Simulation summary

Within r²SCAN, orthorhombic La3Ag3In8 (space group Immm) is found to have a ⟨q_Bader⟩(La) of 1.38 e, a ⟨q_Bader⟩(Ag) of -0.38 e and a ⟨q_Bader⟩(In) of -0.37 e.

Within r²SCAN, CsCl-type YPd is found to have a ⟨q_Bader⟩(Y) of 1.65 e and a ⟨q_Bader⟩(Pd) of -1.65 e.

K2LiNp3S8 (space group P1) was studied in r2SCAN+rVV10, where its ⟨q_Bader⟩(K) equals 0.85 e, its ⟨q_Bader⟩(Li) equals 0.91 e, its ⟨q_Bader⟩(Np) equals 2.04 e and its ⟨q_Bader⟩(S) equals -1.09 e.

Within r²SCAN, orthorhombic Ca3Cu2Al9 (space group Immm) is found to have a ⟨q_Bader⟩(Ca) of 1.31 e, a ⟨q_Bader⟩(Cu) of -1.36 e and a ⟨q_Bader⟩(Al) of -0.13 e.

orthorhombic Sr2GeS4 (space group Pnma) was studied in r2SCAN+rVV10, where its ⟨q_Bader⟩(Sr) equals 1.58 e, its ⟨q_Bader⟩(Ge) equals 1.43 e and its ⟨q_Bader⟩(S) equals -1.15 e.

Within r²SCAN, Pd8In2Ga (space group Immm) is found to have a ⟨q_Bader⟩(Pd) of -0.29 e, a ⟨q_Bader⟩(In) of 0.80 e and a ⟨q_Bader⟩(Ga) of 0.68 e.

Within r²SCAN, Hf2RuIr (space group Cmcm) is found to have a ⟨q_Bader⟩(Hf) of 1.68 e, a ⟨q_Bader⟩(Ru) of -1.34 e and a ⟨q_Bader⟩(Ir) of -2.01 e.

Within r²SCAN, tetragonal La2Co3PdAs4 (space group P-4m2) is found to have a ⟨q_Bader⟩(La) of 1.56 e, a ⟨q_Bader⟩(Co) of -0.01 e, a ⟨q_Bader⟩(Pd) of -0.46 e and a ⟨q_Bader⟩(As) of -0.66 e.

Within r²SCAN, trigonal SrCaCd2Pb2 (space group P3m1) is found to have a ⟨q_Bader⟩(Sr) of 1.35 e, a ⟨q_Bader⟩(Ca) of 1.38 e, a ⟨q_Bader⟩(Cd) of -0.31 e and a ⟨q_Bader⟩(Pb) of -1.05 e.

orthorhombic CaIr2Ga3 (space group Cmcm) was studied in r²SCAN, where its ⟨q_Bader⟩(Ca) equals 1.42 e, its ⟨q_Bader⟩(Ir) equals -1.19 e and its ⟨q_Bader⟩(Ga) equals 0.32 e.

Within r²SCAN, Mg2Ag3Zn3 (space group Pmmm) is found to have a ⟨q_Bader⟩(Mg) of 1.58 e, a ⟨q_Bader⟩(Ag) of -0.79 e and a ⟨q_Bader⟩(Zn) of -0.26 e.

Within r²SCAN, orthorhombic YScCu4 (space group Immm) is found to have a ⟨q_Bader⟩(Y) of 1.66 e, a ⟨q_Bader⟩(Sc) of 1.59 e and a ⟨q_Bader⟩(Cu) of -0.81 e.

monoclinic Am4Cm6O19 (space group Cm) was studied in r²SCAN, where its ⟨q_Bader⟩(Am) equals 2.39 e, its mean net atomic charge of curium from Bader analysis equals 2.24 e and its ⟨q_Bader⟩(O) equals -1.21 e.

Within r²SCAN, YNiCuGa2 (space group I-4m2) is found to have a ⟨q_Bader⟩(Y) of 1.75 e, a ⟨q_Bader⟩(Ni) of -0.58 e, a ⟨q_Bader⟩(Cu) of -0.45 e and a ⟨q_Bader⟩(Ga) of -0.36 e.

Within r²SCAN, monoclinic Ba3InSi (space group C2/m) is found to have a ⟨q_Bader⟩(Ba) of 0.96 e, a ⟨q_Bader⟩(In) of -1.60 e and a ⟨q_Bader⟩(Si) of -1.18 e.

Within r²SCAN, trigonal Rb2IrF6 (space group P-3m1) is found to have a ⟨q_Bader⟩(Rb) of 0.93 e, a ⟨q_Bader⟩(Ir) of 2.14 e and a ⟨q_Bader⟩(F) of -0.67 e.

monoclinic Ca2PdGa6 (space group C2/m) was studied in r²SCAN, where its ⟨q_Bader⟩(Ca) equals 1.35 e, its ⟨q_Bader⟩(Pd) equals -0.93 e and its ⟨q_Bader⟩(Ga) equals -0.30 e.

Within r²SCAN, tetragonal Mg2Pd8P (space group P4/mmm) is found to have a ⟨q_Bader⟩(Mg) of 1.62 e, a ⟨q_Bader⟩(Pd) of -0.42 e and a ⟨q_Bader⟩(P) of 0.09 e.

hexagonal Mg4Ir2GeSi (space group P-6m2) was studied in r²SCAN, where its ⟨q_Bader⟩(Mg) equals 1.56 e, its ⟨q_Bader⟩(Ir) equals -3.10 e, its ⟨q_Bader⟩(Ge) equals -0.21 e and its ⟨q_Bader⟩(Si) equals 0.17 e.

Within r²SCAN, tetragonal Pd3CuZn4 (space group P4/mmm) is found to have a ⟨q_Bader⟩(Pd) of -0.48 e, a ⟨q_Bader⟩(Cu) of -0.17 e and a ⟨q_Bader⟩(Zn) of 0.40 e.

Within r2SCAN+rVV10, triclinic C5H6Cl2HgI2N2 (space group P-1) is found to have a ⟨q_Bader⟩(Hg) of 0.52 e, a ⟨q_Bader⟩(C) of 0.55 e, a ⟨q_Bader⟩(N) of -1.31 e, a ⟨q_Bader⟩(H) of 0.08 e, a ⟨q_Bader⟩(I) of -0.42 e and a ⟨q_Bader⟩(Cl) of -0.15 e.

rhombohedral KGdTeSe (space group R3m) was studied in r2SCAN+rVV10, where its ⟨q_Bader⟩(K) equals 0.79 e, its ⟨q_Bader⟩(Gd) equals 1.82 e, its ⟨q_Bader⟩(Te) equals -1.26 e and its ⟨q_Bader⟩(Se) equals -1.35 e.

Within r²SCAN, monoclinic Zr4CSe5 (space group C2/m) is found to have a ⟨q_Bader⟩(Zr) of 1.89 e, a ⟨q_Bader⟩(C) of -2.22 e and a ⟨q_Bader⟩(Se) of -1.07 e.

triclinic K3TiF6 (space group P-1) was studied in r2SCAN+U, where its ⟨q_Bader⟩(K) equals 0.90 e, its ⟨q_Bader⟩(Ti) equals 2.19 e and its ⟨q_Bader⟩(F) equals -0.82 e.

Within r²SCAN, monoclinic Zr2ZnGa2 (space group C2/m) is found to have a ⟨q_Bader⟩(Zr) of 1.34 e, a ⟨q_Bader⟩(Zn) of -0.60 e and a ⟨q_Bader⟩(Ga) of -1.04 e.

Within r2SCAN+rVV10, K2Li2ThSe4 (space group C2/m) is found to have a ⟨q_Bader⟩(K) of 0.82 e, a ⟨q_Bader⟩(Li) of 0.87 e, a ⟨q_Bader⟩(Th) of 2.22 e and a ⟨q_Bader⟩(Se) of -1.40 e.

Within r²SCAN, GdPdSbO6 (space group P312) is found to have a ⟨q_Bader⟩(Gd) of 2.29 e, a ⟨q_Bader⟩(Pd) of 1.53 e, a ⟨q_Bader⟩(Sb) of 3.04 e and a ⟨q_Bader⟩(O) of -1.14 e.

Within r²SCAN, rhombohedral YMg2Zn9 (space group R-3m) is found to have a ⟨q_Bader⟩(Y) of 1.60 e, a ⟨q_Bader⟩(Mg) of 1.56 e and a ⟨q_Bader⟩(Zn) of -0.52 e.

orthorhombic Gd3NbO7 (space group Cmcm) was studied in r²SCAN, where its ⟨q_Bader⟩(Gd) equals 2.18 e, its ⟨q_Bader⟩(Nb) equals 2.88 e and its ⟨q_Bader⟩(O) equals -1.35 e.

rhombohedral Li2SrAg2Sb2 (space group R-3m) was studied in r²SCAN, where its ⟨q_Bader⟩(Li) equals 0.87 e, its ⟨q_Bader⟩(Sr) equals 1.44 e, its ⟨q_Bader⟩(Ag) equals -0.39 e and its ⟨q_Bader⟩(Sb) equals -1.20 e.

Within r²SCAN, Ni3Cu (space group R-3m) is found to have a ⟨q_Bader⟩(Ni) of -0.02 e and a ⟨q_Bader⟩(Cu) of 0.05 e.

tetragonal Sr2MgAg3Ge4 (space group P-4m2) was studied in r²SCAN, where its ⟨q_Bader⟩(Sr) equals 1.41 e, its ⟨q_Bader⟩(Mg) equals 1.53 e, its ⟨q_Bader⟩(Ag) equals -0.51 e and its ⟨q_Bader⟩(Ge) equals -0.71 e.